Computed values

formula	symmetry	system	theory	remark	result
amorphous TiO2 (4.1 OH per nm²) that has undergone O-H* + MoOF4 → O-MoOF3* + HF	-	reaction MoOF3* + H2 → MoHOF2* + HF, 1.46 nm² of surface per supercell	r²SCAN+rVV10	one patch of a glass that a learned potential made	ΔE_ZPE of the transition state with respect to the isolated reactants 0.11 eV
InGaZnO4 with an amorphous structure	-	In atom (bonded to 6 O at 2.07 to 2.43 Å), pristine, quenched model 8	r²SCAN with semicore states	such values missed their lab check, which had only other elements; a learned potential made the glass	¹¹⁵In quadrupolar coupling constant C_Q -298 MHz
amorphous Ga-Zn oxide (Ga:Zn = 1:1)	-	O atom (bonded to 1 Ga and 3 Zn; 3.93 Å from the defect) at interstitial H (charge -1; as a hydroxyl; nearest metals Ga at 2.2 Å, Ga at 2.4 Å, Zn at 2.4 Å, Zn at 2.6 Å and Zn at 2.7 Å)	r2SCAN meta-GGA	not checked against measurements; a learned potential made the glass; metals trap two of the electrons, and in HSE06 such forms are almost never as stable as charge +1; includes a lasting rearrangement of the glass; without the cell's charged background, about 0.2 eV higher per unit of positive charge; with the core hole its sign may differ	initial-state ΔBE(O 1s) vs. the O mean in the defect-free film 0.15 eV; initial-state oxygen 1s core-electron binding energy minus that of the same atom without the defect -0.12 eV
am-Al2O3 with a surface OH concentration of 7.2 per nm²	-	Mo atom (bonded to O and 4 Cl, and to O of the surface) of intact adsorbed MoOCl4, areal coverage of 0.90 per square nanometer	PBEsol ΔSCF on r²SCAN+rVV10 geometries	its lab check passed, but had no case like this; one small patch, and a learned potential made the glass; the surface is metastable, as it has a lower form; its calibration, in a metal, may not carry over; less sure, as electrons probably drifted into a level that the hole pulls down; less sure for a transition metal in a compound	Mo 3d5/2 core ionization energy (relative to the vacuum level of the surface with no adsorbate, calibrated using one experimental peak) 237.57 eV
CH3CCH_ads on molybdenum (110)	-	-	rev-vdW-DF2	this method missed its lab check	adsorption energy (negative values indicate binding) -4.03 eV; E_form using CH4 gas and H2 gas as references 0.81 eV
ZrBeSi	P63/mmc	r2SCAN structure	r²SCAN + spin-orbit coupling + Boltzmann transport with a constant mean free path	not checked against measurements	transverse orbital magnetoresistance ratio averaged over three axes for field times mean free path of 100 T nm 9.2 %; transverse orbital magnetoresistance ratio averaged over three axes for field times mean free path of 1000 T nm 180 %; orbital Δρ/ρ (B ∥ I, three-axis average, Bℓ = 100 T nm) 5.3 %; orbital Δρ/ρ (B ∥ I, three-axis average, Bℓ = 1000 T nm) 58 %
NiAl	Pm-3m	free-standing 1.29 nm thick (100) film, 9 atomic layers, both faces Al-terminated, with 6.1 O atoms/nm² adsorbed in an ordered layer on the top face, 300 K, current along [010]	r2SCAN meta-GGA	not checked against measurements	ballistic conductance per unit width G/W 13.3 G₀/nm; area-normalized ballistic conductance 0.802 ×10¹⁵ S/m²; area-normalized ballistic conductance relative to bulk 0.812; conductivity ratio σ/σ_bulk assuming equal, constant relaxation times 0.631; ballistic conductance relative to the clean film along the same crystal direction 0.866
m-HfO2	-	V_O-H_i associate, most favourable atomic arrangement for each defect charge	HSE06 hybrid DFT	the supercell may bias an open shell's anisotropy; not checked against measurements	minimum eigenvalue of the elastic dipole tensor P(q = -2), electron chemical potential at the VBM (positive for a defect that expands the host) -5.6 eV; intermediate principal value of the elastic dipole tensor (positive = expansive) for charge state -2, Fermi level at the VBM 0.9 eV; largest elastic dipole eigenvalue at charge -2, Fermi energy at the valence-band maximum (positive if the lattice expands) 11.8 eV
Si(OH)⁺ + OH + 2e⁻ channel in electron ionization of gas-phase Si(OH)2	-	-	B2GP-PLYP-D3(BJ)//ωB97X-D3(BJ)	not checked against measurements	reaction threshold energy from thermochemistry at 0 K 11.90 eV
AlSb	-	Mg_i	r²SCAN+rVV10 with HSE06 band edges	a lower state may be missing; the guest may have taken a host atom's site; spin-orbit coupling matters here, and is left out	(0/2+) transition level above the valence band 0.97 eV; (0/2+) transition level below the conduction band 0.78 eV
amorphous silicon oxycarbide with 9% C and no H (modelled as Si42C10O64)	-	reaction Si-O + H2 → Si-H + H-O of one molecule with one Si-O bond, at one 1.7 Å bond picked for a low transition state, with the attacked Si bonded to 3 O and 1 C, and the leaving O to 2 Si at an angle of 125° to the bond	PBE0-D3(BJ) on r²SCAN+rVV10 geometries	the same calculation in r2SCAN+rVV10 missed its lab check on reaction energies; the glass is a bond-switching model	E(product) − E(empty glass) − E(free molecule) -0.61 eV
cubic Rh	Fm-3m	under (110)[001] shear, all other stress components relaxed	r2SCAN meta-GGA	run without spin, though a magnetic state lies lower at the highest stress; past the first instability in r2SCAN	stored elastic energy under 31.5% shear deformation 581.6 meV per atom
amorphous SiO2 film surface with an areal OH density of 4.1/nm²	-	reaction [C2F3O2]* + MoCl5 → Cl* + [C2F3O2]MoCl4 at a full inhibitor layer of CF3COOH (bound by CF3COOH + OH* → C2O2F3* + H2O; 3.4 per nm²), less one molecule per cell,, 1.45 nm² of surface per supercell	r²SCAN+rVV10	one patch of a glass that a learned potential made; the slab has a lower form	Bader partial charge on the reacting Si atom in the transition-state structure 3.25 e; Bader partial charge on the reacting O atom in the transition-state structure -1.23 e; Bader partial charge on the reacting Mo atom in the transition-state structure 2.16 e; Bader partial charge on the reacting Cl atom in the transition-state structure -0.64 e
transition state of the gas-phase reaction Hf(CH3)2Cp2 + B(OH)(OSiH3)2 → Hf(OB(OSiH3)2)(CH3)Cp2 + CH4	-	singlet path; second reactant: a molecular model of boron's hydroxyl; surface modeled: silica	ωB97X-D3(BJ)	-	H···C separation in the nascent bond 1.50 angstrom; Mayer's bond order for the nascent hydrogen-carbon bond 0.37
glassy SiO_x at x = 1.5 (Si44O66 structural model)	-	one H2O molecule, at the TS, bottleneck of one cell, ring = 8 Si + 6 O, d(bottleneck center–nearest atom) = 2.11 Å in the unperturbed host, guest–host d_min = 1.64 Å for H···O	r²SCAN+rVV10	the glass is a bond-switching model	highest harmonic frequency from the guest-only partial Hessian 3660 cm⁻¹; 2nd largest harmonic wavenumber of the guest species with the host immobilized 3570 cm⁻¹; ω_harm of the guest (3rd highest mode, fixed host) 1590 cm⁻¹; ω_harm of the guest (4th highest mode, fixed host) 680 cm⁻¹; ω_harm of the guest (5th highest mode, fixed host) 560 cm⁻¹; ω_harm of the guest (6th highest mode, fixed host) 550 cm⁻¹
a-GaZnO (Ga:Zn = 2:1)	-	Zn atom (with a share of the trapped electrons; neighbours O at 1.83 and 2.14 Å; nearest metal Ga at 2.35 Å; 1.29 Å from the defect) at an O vacancy (charge 0; the missing O was bonded to 1 Ga and 2 Zn; nearest metals Zn at 1.3 Å, Ga at 1.8 Å, Zn at 2.8 Å, Ga at 3.0 Å and Zn at 3.1 Å)	r2SCAN meta-GGA	not checked against measurements; a learned potential made the glass; includes a lasting rearrangement of the glass; with the core hole its sign may differ	initial-state ΔBE(Zn 1s) vs. the Zn mean in the defect-free film 0.93 eV; initial-state zinc 1s core-electron binding energy minus that of the same atom without the defect 0.95 eV
clean C54-TiSi2(001) surface	-	reaction [C2H3O2]* + Hf(NMe2)4 → NMe2* + [C2H3O2]Hf(NMe2)3* (Hf(NMe2)4 = tetrakis(dimethylamido)hafnium) at a full inhibitor layer of acetic acid (bound by AcOH → C2H3O2* + H*; 3.2 per nm²), surface cell area 1.57 nm², p = 10 Pa	transition-state theory on r²SCAN+rVV10	not checked against measurements; from a constrained structure, not a true saddle; the slab has a lower form; with estimated vibrations	Arrhenius activation energy of the reaction from the adsorbed state at 250 °C 0.54 eV; log10 of the attempt frequency for reaction from the adsorbed state in s⁻¹ at 250 °C 8.1; log k (base 10, k in s⁻¹) for the surface reaction from the adsorbed state at 250 °C 2.9; log10 kr (reverse reaction, kr in s⁻¹) at 250 °C 12.7; log10(forward TOF / s⁻¹) at 250 °C, without the back reaction -4.4
clean tungsten (110) surface	-	(cyclopentadienyl)tris(dimethylamido)hafnium adsorbed on a full inhibitor layer of diethyl sulfide (bound by Et2S → C2H5S* + C2H5*; 2.7 per nm²), 1.48 nm² of surface per supercell	r²SCAN+rVV10	not checked against measurements	ΔE_ads for the molecularly adsorbed state (negative = stable) -0.78 eV
CH3C(O)2CHC(CH2)O(ads) → CH3C(O)2CHC(CH)O(ads) + H(ads) on the Ru(10-11) surface	-	-	harmonic transition-state theory on RPBE//rev-vdW-DF2	-	base-10 logarithm of the forward reaction rate constant in s⁻¹ at 200 °C 3.5; base-10 logarithm of the forward reaction rate constant in s⁻¹ at 300 °C 5.2; base-10 logarithm of the forward reaction rate constant in s⁻¹ at 400 °C 6.5; 300 °C reverse rate constant per site at unit coverages, log10(k/s⁻¹) 6.8
AlN(10-10), with one F on each top Al and one H on each top N, after replacing 2.2 N per nm² by 3 F each	-	periodic surface cell, 0.93 nm² in area	r²SCAN+rVV10	a rebuilt layer, which a real surface needn't reach	broken back-bond count per simulation cell 1
a-InGaZnO (In:Ga:Zn = 2:1:1)	-	O atom (bonded to 2 In and 2 Zn; 3.69 Å from the defect) at an O vacancy holding two H (charge +2; as one H on metal and a hydroxyl; the missing O was bonded to 3 In; nearest metals In at 1.9 Å, In at 2.1 Å, In at 2.3 Å, In at 3.1 Å and Ga at 3.3 Å)	LAK on r²SCAN geometries	such values missed their lab check; a learned potential made the glass; the sign means little, as η is near 1	C_Q (e²qQ/h) of ¹⁷O 1.23 MHz
bilayer of α-In2Se3 (fourfold side down) on α-In2Se3 (fourfold side up) in AcBbA CbBaC stacking	-	stacking listed bottom to top, anions in uppercase	optB86b-vdW	not checked against measurements; sensitive to the choice of valence shells	energy relative to AcBbA BaAcB stacking -9.87 meV per unit cell; interlayer distance between facing atomic planes 2.958 angstrom
near-interface Si dangling bond with two O and one Si back-bonds at SiO2 on Si(001) (model 2)	-	0.9 Å into the amorphous SiO2 from interface 1, total charge 0, reaction: Si-H + H2O → Si-OH + H2	RPBE	one path at one site in one model; not checked against measurements	activation barrier in the forward direction 1.57 eV
amorphous In-Ga-Zn oxide (In:Ga:Zn = 2:1:3)	-	O atom (bonded to 1 In, 1 Ga and 2 Zn; 3.04 Å from the defect) at an O vacancy holding one H (charge -1; as H on metal; the missing O was bonded to 1 In, 2 Ga and 1 Zn; nearest metals Ga at 1.3 Å, In at 1.7 Å, Zn at 2.7 Å, Ga at 3.1 Å and Zn at 3.3 Å)	HSE06 on r²SCAN geometries	such values missed their lab check; a learned potential made the glass; metals trap two of the electrons, and in HSE06 such forms are almost never as stable as charge +1; the sign means little, as η is near 1	C_Q (e²qQ/h) of ¹⁷O -3.03 MHz
one Pb adatom on free-standing monolayer 1H-MoS2 with a 21.8° pentagon/heptagon tilt grain boundary (S-S bonded)	-	-	RPBE on r²SCAN+rVV10 geometries	the same calculation in r2SCAN+rVV10 missed its lab check	binding energy at the most stable site, relative to the free atom (positive = bound) 1.62 eV; transition-state energy for penetration relative to the free atom 1.76 eV; energy of the lowest-energy site referenced to the adatom on the pristine sheet -1.03 eV; energy of the penetration transition state referenced to the adatom on the pristine sheet 2.35 eV
the gas-phase dissociation GaBr3(NHMe2) → GaBr3 + HNMe2	-	-	ωB97M-V//ωB97X-D3(BJ)	not checked against measurements	bond dissociation energy at 0 K 1.54 eV
CH3CH2C(O)CHCHCHCH(ads) → CH3CHC(O)CHCHCHCH(ads) + H(ads) on the Ir(111) surface	-	-	optB88-vdW//rev-vdW-DF2	not checked against measurements	reaction energy at infinite separation of the adsorbed species -0.34 eV
outward diffusion of N at the Al-terminated θ-CuAl2(001) surface	-	the most weakly bound atom of an adsorbed layer of 5.5 N atoms/nm² (4 per cell), with the others left on the surface, from its most stable site up to 2.15 Å deep to that on the surface	RPBE on rescaled rev-vdW-DF2 geometries	not checked against measurements; a whole plane shifted sideways, so it may depend on the slab's size; the saddle leads to a state with a displaced host atom	overall activation barrier Ea (not ZPE-corrected) 0.88 eV
wurtzite AlN with 4.17% Sc on the cation sublattice	-	zero pressure, single Al46Sc2N48 SQS realization, uniform (no nucleation or domain walls) switching through the layered hexagonal structure	r²SCAN+rVV10	not checked against measurements	activation barrier for ferroelectric switching 205.0 meV per formula unit; energy of the switched state relative to the initial state, with the dopant sites unchanged 0.0 meV per formula unit
elementary step *CHNH → *CNH + *H on tetragonal-phase MoSi2(110) with mixed Mo/Si termination	-	-	harmonic transition-state theory on optB88-vdW//rev-vdW-DF2	the same calculation in rev-vdW-DF2 missed its lab check on barriers; a much lower path may exist	base-10 logarithm of the forward reaction rate constant in s⁻¹ at 200 °C 0.0; base-10 logarithm of the forward reaction rate constant in s⁻¹ at 300 °C 2.8; base-10 logarithm of the forward reaction rate constant in s⁻¹ at 400 °C 4.7; 300 °C reverse rate constant per site at unit coverages, log10(k/s⁻¹) 8.4
a-Si3N4 with 4.3 NH2/nm² and 4.3 NH/nm²	-	reaction [C6H5S]* + HfCp(NMe2)3 → NMe2* + [C6H5S]Hf(C5H5)(NMe2)2 (HfCp(NMe2)3 = (cyclopentadienyl)tris(dimethylamido)hafnium) at a full inhibitor layer of benzenethiol (bound by PhSH + NH2* → C6H5S* + NH3; 3.4 per nm²), surface cell area 1.16 nm², p = 10 Pa	transition-state theory on rev-vdW-DF2//r²SCAN+rVV10	not checked against measurements; from a constrained structure, not a true saddle; its edge-sharing tetrahedra may be unusually reactive; one patch of a glass that a learned potential made; the final products' energy is unknown; the slab has a lower form; with estimated vibrations	log10 of the net rate per site in s⁻¹ at 150 °C, for this reaction in the absence of competing ones -65.3; log10 of the net rate per site in s⁻¹ at 250 °C, for this reaction in the absence of competing ones -53.7; log10 of the net rate per site in s⁻¹ at 350 °C, for this reaction in the absence of competing ones -45.7
bixbyite In2O3	-	W_In, 24d Wyckoff site, 6-fold oxygen coordination, average distance 2.19 Å, chemical potentials equal to those of the pure elements	HSE06 hybrid DFT	a lower state may be missing; a hybrid suits this metal reservoir poorly; not checked against measurements	formation energy (EF = Eg/2) -3.91 eV; ground-state defect charge for EF − EV = Eg/2 3 e; defect formation energy ΔHD,q (q = +3, EF = EV) -7.81 eV; defect formation energy ΔHD,q (q = +2, EF = EV) -5.40 eV